Formula & Symmetry & Theory & Electron effective mass [m_0] \\
\hline
C2H2ClN3 & Pca2_1, orthorhombic & r2SCAN+rVV10 & 1.80 \\
RbZn4SbO7 & P6_3mc, hexagonal & DFT-r2SCAN & 0.22 \\
AgIn2PSe2 & I-4m2, tetragonal & r2SCAN+rVV10 & 0.07 \\
ZnHCl & P2_1/c, monoclinic & r2SCAN+rVV10 & 0.44 \\